We ran HSE06 on magnesium plutonium iodide (MgPuI6) (P-31m, No. 162) and found that its calculated band gap is 1.07 eV. We ran HSE06 on Sc5SiTe4 (I4/m, No. 87) and found that its calculated band gap is 0.00 eV. As measured, CoSb2 (P21/c) has a band gap of 0.17 eV (thermal gap). We ran r2SCAN on monoclinic CoSb2 (P21/c) and found that its calculated band gap is 0.00 eV. When calcium uranium phosphide (CaUP2) (R-3m, No. 166) is calculated with HSE06, the calculated band gap is 0.23 eV. When intermetallic Sc4ZrCo (C2/m, No. 12) is calculated with r2SCAN, the calculated band gap is 0.00 eV. We ran HSE06 on cesium lanthanum protactinium sulfide (Cs4La3PaS8) (R-3m, No. 166) and found that its calculated band gap is 0.00 eV. When calcium platinum silicide (CaPt3Si2) (C2/m, No. 12) is calculated with HSE06, the calculated band gap is 0.00 eV. When strontium palladium silicide (SrPd6Si6) (Ibam, No. 72) is calculated with r2SCAN, the calculated band gap is 0.00 eV. When strontium bismuth oxide (Sr3BiO6) (R-3, No. 148) is calculated with HSE06, the calculated band gap is 0.34 eV. We ran HSE06 on C5H3Ag2N2O5V (P-1) and found that its calculated band gap is 2.93 eV. When La4Pd2Cu5 (P2/m) is calculated with r2SCAN, the calculated band gap is 0.00 eV. We ran r2SCAN on hafnium titanium niobium nitride (Hf2TiNbN) (P4/mmm, No. 123) and found that its calculated band gap is 0.00 eV. When intermetallic Pd12Ag5Au (C2/m, No. 12) is calculated with r2SCAN, the calculated band gap is 0.00 eV. When potassium thallium ruthenium bromide (K2TlRuBr6) (P-1, No. 2) is calculated with r²SCAN+rVV10, the calculated band gap is 0.47 eV. We ran r2SCAN on intermetallic TiFe12 (I4/mmm, No. 139) and found that its calculated band gap is 0.00 eV. When ZrWMoO8 (zirconium tungsten molybdate) (R3, No. 146) is calculated with HSE06, the calculated band gap is 4.39 eV. When Ti2Mo5 (R-3m) is calculated with r2SCAN, the calculated band gap is 0.00 eV. When RbKSiSeS2 (C2/m) is calculated with HSE06, the calculated band gap is 3.52 eV. When intermetallic CaScTaIr2 (I-4m2, No. 119) is calculated with r2SCAN, the calculated band gap is 0.00 eV. When lithium zinc oxide (Li10Zn4O9) (P4_2/nmc, No. 137) is calculated with HSE06, the calculated band gap is 4.14 eV. When CrSb3S8 (R-3m, No. 166) is calculated with HSE06, the calculated band gap is 0.00 eV. We ran r2SCAN on La4IrPd (P21/m) and found that its calculated band gap is 0.00 eV. When C10H40Mn2N10S6Sn2 (P-1, No. 2) is calculated with HSE06, the calculated band gap is 3.20 eV. When Rb2HgAcF8 (P-1) is calculated with HSE06, the calculated band gap is 2.17 eV.